DFT results

- La3Zr5Ta2 in Pm: DFT-r2SCAN cell volume per atom 26.9 A^3/atom